DFT results

orthorhombic C2Hf5P2Zr [Amm2], +3% biaxial strain in the (100) plane, other dimensions held
functional: GGA-PBEsol
density of states within about 0.2 eV of the Fermi level: 0.380 states/eV per atom
energy relative to the unstrained cell: 34.40 meV/atom
mean in-plane stress, positive in tension: 10.90 GPa

cubic BaPbO3 [Pm-3m]
functional: MS2
density of states within about 0.2 eV of the Fermi level: 0.158 states/eV per atom